Calculated properties

With r2SCAN, we obtain for an isolated Zn impurity in hcp Co a heat of solution of Zn on Co's site of 0.30 eV, a heat of solution of Zn on Co's site at saturation of 0.41 eV and a change of volume by one atom of Zn on Co's site of 1.8 Å³.